Simulation summary

## HfTaC2 (R-3m, rhombohedral), W replacing Ta (W_{Ta}), sublattice concentration 1/7
rev-vdW-DF2 results
electronic DOS in a window of about ±0.4 eV centered on the Fermi energy: 0.279 states/eV per atom

## RhPt (P4/nmm, tetragonal), (100)-oriented surface, thickness t = 10.9 Å
HSE06 results
electronic DOS in a window of about ±0.2 eV centered on the Fermi energy: 0.963 states/eV per atom

## Ag2SnSe2Te (Cmc21, orthorhombic)
r2SCAN results
volume per atom: 29.8 A^3/atom

## SrRh2SiGe (P4/nmm, tetragonal)
HSE06 results
calculated bandgap: 0.00 eV

## Ta3Ni2 (I4/mmm), (110) surface, 6.7 Å film
PBEsol results
workfunction: 4.65 eV

## Sc6Ru5Fe (C2/m, monoclinic), Pd replacing Ru (Pd_{Ru}) (site 1 of 3), sublattice concentration 1/10
r2SCAN results
average nearest-neighbor distance at the 8-coordinate dopant site: 2.821 Å
lattice volume change on a per-atom basis: 0.681 %

## cubic Rb2TiF6 (Fm-3m), Cl substituting for F, 1 in 24
HISS results
calculated largest gap near E_F: 6.167 eV
calculated energy gap between occupied and unoccupied states: 6.167 eV

## ScIn5CN5 (P1, triclinic), two widely spaced dopants
OFR2 results
remark: doubtful: it includes the strain energy of another functional's geometry
defect–defect interaction energy (negative if attractive): -0.644 eV

## Zr4Zn2In5 (P2/m, monoclinic)
r2SCAN results
calculated bandgap: 0.00 eV

## Fe5Co3Ni2 (C2/m, monoclinic)
PBEsol results
total magnetic moment per atom: 1.99 μB per atom

## GaAlS3 (R3c, rhombohedral)
PBEsol results
K_0: 101 GPa

## Ba2GaSn6 (Fm-3m, cubic), Al replacing Ga (Al_{Ga}), sublattice concentration 1/4
PET-MAD-S 1.6 (machine-learned potential) results
substitutional energy: 0.26 eV

## Ca4Au2Ge (R-3m)
PBEsol results
electronic DOS in a window of about ±0.2 eV centered on the Fermi energy: 0.329 states/eV per atom
G_Hill: 23.60 GPa
aggregate Young's modulus Y (VRH): 59.86 GPa
c11: 74.53 GPa
c12: 31.55 GPa
c13: 26.52 GPa

## Y2CN2O2 (P63/mmc, hexagonal), neutral C vacancy defect (v_{C}), 42-site supercell
HSE06 results
average outward relaxation of the first-neighbor shell around the defect: -0.586 Å
largest displacement magnitude among host-lattice atoms: 0.586 Å

## BaHf4S8 (R-3m, rhombohedral), Cl replacing S (Cl_{S}) (site 2 of 2), sublattice concentration 1/16
r2SCAN results
electronic DOS in a window of about ±0.4 eV centered on the Fermi energy: 0.357 states/eV per atom

## Ti2TaAl3 (Cmmm, orthorhombic), (010)-oriented surface, thickness t = 5.9 Å
r2SCAN results
surface formation energy: 1.78 J m⁻²

## FeIr3 (Pm-3m, cubic)
TM results
remark: doubtful
maximum spin magnetic moment on a single atom: 2.732 μB

## CdSnBi2 (I-42d), (110) surface, 9.5 Å film
HSE06 results
electron affinity (EA): 4.08 eV

## RbSnBi (P63mc, hexagonal), neutral Sn vacancy defect (v_{Sn}), 24-site supercell
HSE06 results
calculated energy gap between occupied and unoccupied states: 0.000 eV

## TaNbMoP3 (Cm), (010) surface, 4.9 Å film
r2SCAN+SOC results
workfunction: 4.36 eV

## TiNbWN3 (P3m1), neutral Nb-on-Ti antisite, 24-atom cell, from the pure elements
WC results
remark: doubtful: it includes the strain energy of another functional's geometry
formation energy E_f: 0.88 eV

## Ba2MgAl2As4 (P-1, triclinic), Ag replacing Mg (Ag_{Mg}), sublattice concentration 1/4
PET-OMAD-S+D3(BJ) (machine-learned potential) results
substitutional energy: 1.81 eV

## PtSbSe (Pmn21, orthorhombic), (010)-oriented surface, thickness t = 5.2 Å
BEEF-vdW results
remark: doubtful
electronic DOS in a window of about ±0.2 eV centered on the Fermi energy: 0.540 states/eV per atom

## Ni2In3 (P-3m1, trigonal), Mg replacing Ni (Mg_{Ni}), sublattice concentration 1/12
r2SCAN results
electronic DOS in a window of about ±0.4 eV centered on the Fermi energy: 0.312 states/eV per atom

## CdHg6SeTeS5 (Cm, monoclinic)
r2SCAN results
calculated density: 7.228 g cm⁻³
mean NN distance: 2.581 Å
cell length a: 30.54 Å
cell length b: 4.278 Å
c lattice constant: 6.036 Å
angle β between the conventional lattice vectors a and c: 101.3 °

## MgHf3N (Cmcm, orthorhombic), (110)-oriented surface, thickness t = 12.5 Å
BEEF-vdW results
remark: doubtful: it includes the strain energy of another functional's geometry
surface formation energy: 2.14 J m⁻²

## stannite-type Cu2ZnSnSe4, Mn replacing Cu (Mn_{Cu}), sublattice concentration 1/8
HSE06 results
remark: doubtful: it includes the strain energy of another functional's geometry
substitutional energy: -0.31 eV

## Pb6S5Te (P2/m), (110) surface, 7.3 Å film
r2SCAN results
electron affinity (EA): 3.96 eV

## Fe2P2O7 (P21/c, monoclinic), neutral native O interstitial (O_{i}), 44 atoms per supercell, pure elements as reference
r2SCAN results
formation energy E_f: -0.31 eV

## Zr6CoSn2 (P-62m), Hf substituting for Zr (13-fold site), 1 in 18
HSE06 results
remark: doubtful: it includes the strain energy of another functional's geometry
substitutional energy: 0.20 eV

## ordered Mg0.8Cd0.2Te (R3m, rhombohedral), neutral Te vacancy defect (v_{Te}) (site 3 of 5), 30 atoms per supercell, pure elements as reference
r2SCAN results
formation energy E_f: 4.17 eV

## Y2Ge3N4O3, (100) film, about 8 Å thick (on the ordered crystal's own axes), with As for the outermost N
HSE03 results
electron affinity (EA): 4.86 eV